According to r²SCAN, the (10-11) surface of (NH4)6Tl3Mg8RuF27 [R-3] has a γ_surf of 0.8 J/m².